Simulation summary

In experiments on Y2SiO5 (X2, C2/c), the bulk modulus is 108 GPa (ceramic). With r2SCAN, we obtain for Y<sub>2</sub>SiO<sub>5</sub> [#15] a bulk elastic modulus of 132 GPa.